Simulation summary

inverse spinel NiFe2O4 (Imma) | r²SCAN+U | effective valence band density of states (300 K): 3e+19 cm⁻³ | spacing between the uppermost valence band and the next one of like spin: 0.00 eV | energy offset to the valence-band maximum of the other spin channel: 0.65 eV
K₁₇Fe₅O₁₆ (Cm, no. 8) | r²SCAN+U | effective valence band density of states (300 K): 8.3e+20 cm⁻³ | spacing between the uppermost valence band and the next one of like spin: 0.00 eV | energy offset to the valence-band maximum of the other spin channel: 0.36 eV
rhombohedral CrCl3 (R-3) | r²SCAN+U+rVV10 | effective valence band density of states (300 K): 3e+20 cm⁻³ | spacing between the uppermost valence band and the next one of like spin: 0.05 eV | energy offset to the valence-band maximum of the other spin channel: 0.56 eV
Na₂PdIrF₈ (P1̄, no. 2) | r²SCAN | effective valence band density of states (300 K): 1.4e+21 cm⁻³ | spacing between the uppermost valence band and the next one of like spin: 0.02 eV | energy offset to the valence-band maximum of the other spin channel: 0.01 eV
CoPt(NH3)4(C2O4)2·4H2O (I222) | r²SCAN+U+rVV10 | effective valence band density of states (300 K): 1.4e+21 cm⁻³ | spacing between the uppermost valence band and the next one of like spin: 0.00 eV | energy offset to the valence-band maximum of the other spin channel: 0.02 eV
CaYbBr₄ (C2/m, no. 12) | r²SCAN+rVV10 | effective valence band density of states (300 K): 6.1e+21 cm⁻³ | energy separation ΔE to the next valence band: 0.00 eV
PbCuF₆ (P1̄, no. 2) | r²SCAN | effective valence band density of states (300 K): 2.2e+20 cm⁻³ | spacing between the uppermost valence band and the next one of like spin: 1.14 eV | energy offset to the valence-band maximum of the other spin channel: 0.84 eV
Sr₂EuBiO₆ (R3̄, no. 148) | r²SCAN | effective valence band density of states (300 K): 2.4e+20 cm⁻³ | spacing between the uppermost valence band and the next one of like spin: 0.00 eV | energy offset to the valence-band maximum of the other spin channel: 0.94 eV
MnFeGaO₄ (Imma, no. 74) | r²SCAN+U | effective valence band density of states (300 K): 3.6e+19 cm⁻³ | spacing between the uppermost valence band and the next one of like spin: 0.02 eV | energy offset to the valence-band maximum of the other spin channel: 0.72 eV
Sr₂Cu₂Cl₇ (C2/m, no. 12) | r²SCAN+rVV10 | effective valence band density of states (300 K): 9.6e+19 cm⁻³ | spacing between the uppermost valence band and the next one of like spin: 0.07 eV | energy offset to the valence-band maximum of the other spin channel: 0.22 eV
Li3Ni3FeO8 (P-1) | r²SCAN+U | effective valence band density of states (300 K): 3.3e+19 cm⁻³ | spacing between the uppermost valence band and the next one of like spin: 0.04 eV | energy offset to the valence-band maximum of the other spin channel: 0.36 eV
Na₂RaCoV₂O₈ (P3̄, no. 147) | r²SCAN+U | effective valence band density of states (300 K): 1.1e+20 cm⁻³ | spacing between the uppermost valence band and the next one of like spin: 0.09 eV | energy offset to the valence-band maximum of the other spin channel: 0.53 eV